HfZr3Ti2N4 (Cm) / r2SCAN+rVV10 (remark: doubtful: it includes the strain energy of another functional's geometry) / ΔH$_{mix}$ relative to Zr$_{2}$TiN$_{2}$ (C2/m) and Hf$_{2}$TiN$_{2}$ (C2/m) -0.783 meV/atom
HfN$_{2}$TiZr (Cm) / DFT (LDA) (remark: doubtful: it includes the strain energy of another functional's geometry) / ΔH$_{mix}$ relative to Zr$_{2}$TiN$_{2}$ (C2/m) and Hf$_{2}$TiN$_{2}$ (C2/m) 0.600 meV/atom